Computed values

low-density amorphous structure of InGaZnO4 at 5.24 grams per cubic centimetre, O atom (bonded to 1 In, 1 Ga and 1 Zn; 1.92 Å from the defect) at interstitial H (charge -1; as a hydroxyl; nearest metals Ga at 2.4 Å, Zn at 2.5 Å, Zn at 2.5 Å, In at 2.6 Å and In at 3.1 Å) by r²SCAN (remark: such values missed their lab check; a learned potential made the glass; metals trap two of the electrons, and in HSE06 such forms are almost never as stable as charge +1; includes a lasting rearrangement of the glass) => quadrupole coupling C_Q of ¹⁷O 4.15 MHz, field-gradient asymmetry η 0.75
breaking of the Si-O bond in a cluster model of SiO2, Si(OSiH3)2F-OSiH3, on reaction with HF2⁻ in the aqueous phase, 3 additional explicit water molecules, 1 M etchant, associative mechanism by r²SCAN-D4/SMD//B3LYP-D4 (remark: this method missed its lab check) => Gibbs energy of the reactant complex relative to the separated reactants (25 °C) 18.6 kJ/mol, Gibbs energy of the first transition state relative to the separated reactants (Si-F forms, 25 °C) 33.1 kJ/mol, Gibbs energy of the first intermediate relative to the separated reactants (adduct, 25 °C) 10.9 kJ/mol, Gibbs energy of the second transition state relative to the separated reactants (Si-F forms and 3 H transfers, 25 °C) 38.7 kJ/mol, Gibbs energy of the second intermediate relative to the separated reactants (adduct, 25 °C) 15.3 kJ/mol, Gibbs energy of the third transition state relative to the separated reactants (Si-O breaks, 25 °C) 19.8 kJ/mol
gas-phase dissociation SeCl(SMe)⁻ → SeCl + SMe⁻ by ωB97M-V//ωB97X-D3(BJ) (remark: not checked against measurements) => dissociation energy at 0 K 2.26 eV
Hf (P63/mmc), N trapped at a vacancy, N next to 5 Hf by RPBE on rescaled r²SCAN geometries (remark: not checked against measurements; a site further from the vacancy may bind it more) => binding energy of interstitial N to the vacancy (positive if they attract, without zero-point energy) -0.41 eV, binding energy of interstitial N to the vacancy (positive if they attract, with zero-point energy from r2SCAN) -0.41 eV
Ru(0001) surface with a 1/4 ML p(2×2) oxygen adlayer in hcp hollow sites, Ti atom (bonded to 4 N, and to O of the surface) of intact adsorbed Ti(NMe2)4, surface coverage 0.99 nm⁻² by r²SCAN ΔSCF on r²SCAN+rVV10 geometries (remark: its lab check passed, but had no case like this; its calibration, in a metal, may not carry over; less sure for a transition metal in a compound) => core-level Ti 2p3/2 binding energy (from the Fermi level, calibrated to one measured line) 455.46 eV
isolated slab with 12 metal-atom layers built from bulk P42/nmc HfO2 in the (110) orientation, pristine surface, indexed using lattice parameters 3.6, 3.6 and 5.2 Å by r²SCAN+rVV10 (remark: not checked against measurements; it may have no barrier to the lower form; only metastable) => effective coordination number in cation layer 1 (counted from the surface, mean of both faces) 4.8, effective coordination number in cation layer 2 (counted from the surface, mean of both faces) 6.1, effective coordination number in cation layer 3 (counted from the surface, mean of both faces) 6.7, effective coordination number in cation layer 4 (counted from the surface, mean of both faces) 6.8, effective coordination number in cation layer 5 (counted from the surface, mean of both faces) 6.8, effective coordination number in cation layer 6 (counted from the surface, mean of both faces) 6.8
gaseous CH2SH⁺, singlet, cation of: sulfanylmethyl radical by ωB97X-D3(BJ) => C-H bond length 1.088 Å, C-S distance 1.609 Å, S-H bond length 1.352 Å
AlMe3 adsorbed on amorphous Al2O3 with 7.2 OH per nm², coverage 0.90 per nm², intact by RPBE-D3//r²SCAN+rVV10 (remark: not checked against measurements; one small patch, and a learned potential made the glass; the surface is metastable, as it has a lower form; at best metastable, as a reacted form is lower in r2SCAN+rVV10; a bond of the surface opens) => adsorption energy (against half a free Al2Me6 molecule) -1.18 eV
amorphous In-Ga-Zn-O (In:Ga:Zn = 1:1:2), In atom (bonded to 6 O; 2.89 Å from the defect) at an O vacancy holding two H (charge +2; as one H on metal and a hydroxyl; the missing O was bonded to 1 In, 1 Ga and 2 Zn; nearest metals In at 2.0 Å, Zn at 2.2 Å, Zn at 2.4 Å, Ga at 2.6 Å and Zn at 3.5 Å) by HSE06 on r²SCAN geometries (remark: such values missed their lab check, which had only other elements; a learned potential made the glass; includes a lasting rearrangement of the glass) => quadrupole coupling C_Q of ¹¹⁵In 235 MHz
NiSi (Pnma), interstitial F, another low site, F takes a site of Si and pushes that atom out, F next to 1 Si and 2 Ni, host Si displaced off the lattice sites, 0.64 Å from the nearest ideal Si site by r²SCAN (remark: not checked against measurements) => relative energy (above r2SCAN's most stable site, which has F next to 1 Si and 2 Ni, host Si displaced off the lattice sites; without zero-point energy) 0.15 eV
one nitrogen atom on defect-free free-standing hexagonal bilayer SiO2 by r²SCAN+rVV10 (remark: r2SCAN+rVV10 missed the one such barrier measured; the atom probably desorbs more easily than it passes; a lower state that displaces an atom of the sheet isn't counted) => barrier to pass through the sheet from its deepest site 0.45 eV
clean GaAs(110) surface, reaction Be (adatom) + Ga (top layer) → Be (top layer) + Ga (adatom) (an adatom's exchange into the top layer), 1.35 nm² simulation cell by transition-state theory on r²SCAN+rVV10 (remark: not checked against measurements) => log10 of the rate constant of crossing the barrier in s⁻¹ (400 °C) 10.3, log10 of the rate constant of crossing the barrier in s⁻¹ (550 °C) 10.8, log10 of the rate constant of crossing the barrier in s⁻¹ (700 °C) 11.1
vacancy of Ba paired with a vacancy of O at the 180° domain wall on (100) in tetragonal BaTiO3, a and b axes locked to SrTiO3, migration of a wall held planar, one defect pair per 65 Å² of wall, overall charge 0, nonpolar parent-cell positions (0, 0, 0) and (-0.5, -0.5, 0) by r²SCAN+rVV10 (remark: not checked against measurements) => barrier for the same area of wall without the defect 0.296 eV
W(CH3)6* → W(CH3)5* + CH3* on W(110) by r²SCAN+rVV10//rev-vdW-DF2 (remark: this method puts whole depositions too far uphill) => reaction energy (each species adsorbed separately) -4.71 eV
amorphous SiOₓ with x = 1.75 (modelled as Si40O70), reaction Si-O + HF → Si-F + H-O of one molecule with one Si-O bond, at one 1.62 Å bond picked as typical, with the attacked Si bonded to 4 O, and the leaving O to 2 Si at an angle of 125° to the bond by r²SCAN on r²SCAN+rVV10 geometries (remark: barely checked against measurements; the glass is a bond-switching model; probably about 0.2 eV too low, to judge by coupled cluster on molecules; the attacked bond doesn't fully break) => transition-state energy (relative to the free gas and the empty glass) 0.99 eV, activation barrier (from the molecule's lowest state beside the bond) 1.33 eV
the gas-phase reaction NbCl4 → NbCl3 + Cl by ωB97M(2)//PBE0-D3(BJ) (remark: not checked against measurements) => bond dissociation enthalpy at 298 K 399.4 kJ/mol